Calculated properties

When the gas-phase electron-impact dissociative ionization HfF3(NH2) + e⁻ → F⁺ + HfF2(NH2) + 2e⁻ is calculated with B2GP-PLYP-D3(BJ)//ωB97X-D3(BJ) (remark: not checked against measurements), the thermochemical reaction threshold ΔE(0 K) is 24.28 eV.

We ran B2GP-PLYP-D3(BJ)//ωB97X-D3(BJ) on gaseous ZrBr3⁻ (triplet, anion of: zirconium tribromide) (remark: the singlet is spin-contaminated, so the true gap may differ much; a ground state's spin is unsure) and found that its E_el(S = 0) − E_el(S = 1) is 0.03 eV.

We ran RPA@PBEsol//r2SCAN+rVV10 on pyridine adsorbed on Si0.5Ge0.5(100)-(2×1), with one H on each dimer atom (molecularly adsorbed at 0.82 per nm²) (remark: not checked against measurements; one random arrangement of the alloy) and found that its adsorption energy E_ads (negative = exothermic) is -0.25 eV.

When the reaction HCl* + O* → OH* + Cl* on Mo/Si-terminated tetragonal MoSi2(110) is calculated with r2SCAN+rVV10//rev-vdW-DF2 (remark: not checked against measurements), the ΔE_r (each adsorbed species calculated separately) is -0.81 eV.

We ran harmonic transition-state theory on r2SCAN+rVV10//rev-vdW-DF2 on the cleavage of the Co–CH3C(O)CHC(CH2)O bond in Co(CH3C(O)CHC(CH2)O)(acac)* to form Co(acac)* and CH3C(O)CHC(CH2)O* on Co/Si-terminated CoSi(100) (acac: acetylacetonate) (remark: the same calculation in rev-vdW-DF2 missed its lab check on barriers; the energy of spin polarization is rev-vdW-DF2's; DFT didn't follow the whole path; the slab's lower magnetic state isn't used) and found that its log10(k_f/s⁻¹) at 200 °C is 0.5, its log10(k_f/s⁻¹) at 300 °C is 2.8, its log10(k_f/s⁻¹) at 400 °C is 4.4 and its log10 of the reverse rate constant in s⁻¹ at 300 °C, per site at unit coverages is -3.0.

We ran r2SCAN+rVV10//rev-vdW-DF2 on cyclo[C(CH2CH3)CH2CH2CH2CH]* → cyclo[C(CH2CH3)CH2CH2CHCH]* + H* on Ir(111) (remark: the same calculation in rev-vdW-DF2 missed its lab check) and found that its reaction barrier measured from the adsorbed reactant is 0.39 eV and its apparent activation barrier, referenced to the gas-phase reactant is -1.44 eV.

When gaseous ZnH(SiH3) (name: hydrido(silyl)zinc) is calculated with ωB97M-V//ωB97X-D3(BJ), the Si(3p) character of the hole left by vertical ionisation is 46 %, the H(1s) character of the hole left by vertical ionisation is 40 %, the Si(3s) character of the hole left by vertical ionisation is 4 %, the weight of the vertical-ionisation hole orbital outside the span of the occupied free-atom shells is 9 % and the root-mean-square orbital radius r_rms of the electron removed by vertical ionization is 2.0 angstrom.

When Ni on Hf's site in monoclinic HfO2 [P21/c] (net spin 2 μB at charge 0 and 1 μB at charge -1) is calculated with HSE06 hybrid DFT (remark: the spin is unsure), the (0/-) charge transition level above the VBM is 1.00 eV and the (0/-) charge transition level below the CBM is 4.72 eV.

We ran PBEsol + Kubo-Greenwood on randomly placed Sc vacancies in Al3Sc [Pm-3m] (12.0 per 100 lattice sites, or 48% of the Sc sites, atoms at rest, averaged over directions) (remark: not checked against measurements) and found that its residual electrical resistivity is 70.9 μΩ-cm and its concentration-normalised residual resistivity of the defects is 5.9 μΩ cm per % of sites.

When B2 ScAg [Pm-3m] is calculated with PBEsol + Boltzmann transport with electron-phonon scattering (remark: the same calculation in r2SCAN missed its lab check on Hall coefficients for a constant mean free path), the ordinary Hall coefficient R_0 in the weak-field limit at 295 K (negative for electron-like carriers) is 0.475 ×10⁻¹⁰ m³/C and the 295 K carrier Hall mobility (phonon scattering only) is 2.2 cm²/Vs.

When an In atom (bonded to 6 O; 2.90 Å from the defect) at an O vacancy holding two H (charge +2; as one H on metal and a hydroxyl; the missing O was bonded to 2 In, 1 Ga and 1 Zn; nearest metals Ga at 1.7 Å, Zn at 2.0 Å, In at 2.6 Å, In at 2.9 Å and Ga at 3.1 Å) in amorphous InGaZnO4 of low density (5.53 g/cm³) is calculated with LAK on r2SCAN geometries (remark: such values missed their lab check, which had only other elements; a learned potential made the glass), the ¹¹⁵In C_Q is -198 MHz.

We ran scalar-relativistic r2SCAN on an isolated S⁰–Pb⁰ atom pair (lowest-energy spin-unrestricted solution found) and found that its ⟨S^2⟩ at 1.3 Å separation is 0.00, its ⟨S^2⟩ at 1.4 Å separation is 0.00, its ⟨S^2⟩ at 1.5 Å separation is 0.00, its ⟨S^2⟩ at 1.6 Å separation is 0.00, its ⟨S^2⟩ at 1.8 Å separation is 0.00 and its ⟨S^2⟩ at 2 Å separation is 0.00.

We ran ωB97M-V//PBE0-D3(BJ) on the gas-phase reaction SnMe2(NH2)2 → SnMe(NH2)2 + Me and found that its ΔH_diss(298 K) of the bond is 280.0 kJ/mol, its reaction Gibbs energy, Δ_rG, at T = 298 K and p = 1 bar is 231 kJ/mol, its reaction Gibbs energy, Δ_rG, at T = 500 K and p = 1 bar is 196 kJ/mol and its reaction Gibbs energy, Δ_rG, at T = 700 K and p = 1 bar is 162 kJ/mol.

We ran rev-vdW-DF2 on *SiHF2 → *SiF2 + *H on NbSi2(10-12) (Si-terminated) and found that its stretched Si-H bond length in the TS geometry (bond breaking) is 2.02 angstrom, its absolute value of the transition-state imaginary frequency, frozen slab is 229 1/cm, its Q_ads^TS (Bader, net) is -0.51 e and its zero-point vibrational energy correction to the forward reaction barrier is -0.08 eV.

We ran ωB97M-V//ωB97X-D3(BJ) on gaseous Hf(MeCp)2(OMe) (name: methoxobis(methylcyclopentadienyl)hafnium) (remark: more diffuse functions might bind the anion more) and found that its Hf(5d) character of the attached electron's orbital at the anion's equilibrium geometry is 55 %, its C(2p) character of the attached electron's orbital at the anion's equilibrium geometry is 26 %, its Hf(6s) character of the attached electron's orbital at the anion's equilibrium geometry is 13 % and its RMS radius of the excess-electron orbital in the relaxed anion is 2.2 angstrom.

We ran RPBE//r2SCAN+rVV10 on the etch step (*NH)(*O)2SiF + HF(g) + HF(g) → (*NH)(*O)SiF2 + *OH + HF(g) (HF breaking the Si-O back bond, with a second HF as the proton's relay; NH in place of one of the site's O neighbours) on hydroxylated α-cristobalite SiO2(101) (4.9 OH/nm², single silanols) (cell area 1.63 nm²) (remark: not checked against measurements; a better way to the gas may need less) and found that its E_des of the gaseous product is 0.25 eV.

When the surface reaction Si2H6* + Br* ⟶ SiH3SiH2* + HBr* on the W(110) slab is calculated with optB88-vdW//rev-vdW-DF2 (remark: not checked against measurements; an adsorbate has partly split), the ΔE_r (each adsorbed species calculated separately) is 2.16 eV.

We ran r2SCAN meta-GGA on an O atom (bonded to 1 In, 1 Ga and 1 Zn; 2.93 Å from the defect) at an O vacancy (charge 0; the missing O was bonded to 1 In and 3 Zn; nearest metals In at 1.7 Å, Zn at 2.0 Å, Zn at 2.3 Å, Zn at 2.5 Å and Zn at 3.4 Å) in amorphous mixed oxide of indium, gallium and zinc in the atomic proportions 3:1:2 (remark: not checked against measurements; a learned potential made the glass; it may ionize in a larger cell; with the core hole its sign may differ) and found that its initial-state O 1s core-level shift (CLS) from the mean O binding energy in the defect-free film is -0.26 eV and its initial-state O 1s core-level shift (CLS) from the same atom's binding energy in the pristine structure is 0.17 eV.

We ran rev-vdW-DF2 on AlHCl* → AlCl* + H* on Mo(110) (remark: this method missed its lab check) and found that its reaction barrier measured from the adsorbed reactant is 0.18 eV.

We ran r2SCAN+rVV10 on r-TiO2 (rutile phase) (C2/m film in (111) orientation, strained -2% along both in-plane directions) (remark: not checked against measurements) and found that its calculated bandgap energy is 2.22 eV.

We ran B2GP-PLYP-D3(BJ)//ωB97X-D3(BJ) on the gas-phase dissociative electron attachment e⁻ + Zr(NMe2)2(OH)2 → Zr(NMe2)(OH)2⁻ + NMe2 (remark: not checked against measurements) and found that its thermochemical reaction threshold ΔE(0 K) is 3.48 eV.

When an interstitially incorporated O2 molecule in amorphous gallium-zinc oxide (Ga:Zn molar ratio of 1:5) (avg. of sites next to voids, E_C − E_F = 0, ref. O2(g)) is calculated with r2SCAN meta-GGA (remark: a learned potential made the glass; not checked against measurements, and a related check on crystals missed; without dispersion), the defect formation energy, q = 0 is 0.34 eV, the defect formation energy, q = -1 is -0.25 eV and the defect formation energy, q = -2 is -0.68 eV.

We ran HSE06 on r2SCAN geometries on an H atom (neighbours In at 1.86 Å (which has 5 O), In at 1.99 Å (5 O); nearest O at 2.59 and 2.77 Å) at interstitial H (charge -1; as H on metal; nearest metals In at 1.9 Å, In at 2.0 Å, Zn at 2.8 Å, In at 2.9 Å and Ga at 3.2 Å) in amorphous In-Ga-Zn oxide (In:Ga:Zn = 1:4:1) (remark: such values missed their lab check, which had only other elements; a learned potential made the glass; usually not the lowest form at this charge) and found that its ²H C_Q is 0.049 MHz and its quadrupole asymmetry parameter η is 0.45.

When gaseous HfCp2H (name: bis(cyclopentadienyl)hydridohafnium) is calculated with binary-encounter-Bethe (BEB) theory on Hartree-Fock orbitals with an ωB97M-V threshold (remark: not checked against measurements; Hartree-Fock's electronic state may differ from DFT's), the k_iz (Maxwellian, T_e = 2 eV) is 2.3e-15 m³/s, the k_iz (Maxwellian, T_e = 3 eV) is 1.1e-14 m³/s, the k_iz (Maxwellian, T_e = 5 eV) is 5.1e-14 m³/s and the k_iz (Maxwellian, T_e = 10 eV) is 2.1e-13 m³/s.